DFT results

SrAg2Te2 (I4/mmm), neutral Te vacancy (V_Te), 25-atom cell, from the pure elements; PET-MAD-S 1.6 (machine-learned potential); ΔEf 2.03 eV
Al2CO (P-4m2), Ge substituting for C, 1 in 8; r²SCAN; calculated largest gap near EF 0.558 eV; calculated highest occupied to lowest unoccupied eigenvalue gap 0.558 eV
FeIr2Rh (I-4m2); r²SCAN; mean atomic volume 13.7 A^3/atom
InTeS2 (R-3m), (11-20) face, 3.8 Å film; HSE; ionization energy 5.73 eV
Au6AgSn8 (R-3), In incorporated on the Sn sublattice (In_Sn) (6-fold site), 1 in 16; GGA-PBEsol; D(E) averaged from about 0.4 eV below to about 0.4 eV above EF 0.394 states/eV per atom
cadmium oxide (Pmmn), neutral O vacancy (V_O) (site 1 of 2), 24-atom cell, Cd-rich; GGA-PBEsol; ΔEf 0.49 eV
FeAl3Si2 (Pbcn), Ge incorporated on the Al sublattice (Ge_Al) (10-fold site), 1 in 12; HSEsol (remark: doubtful); D(E) averaged from about 0.4 eV below to about 0.4 eV above EF 0.205 states/eV per atom
Ca3Mg2In3 (Immm), (100) face, 11.7 Å film; r²SCAN; work function 3.54 eV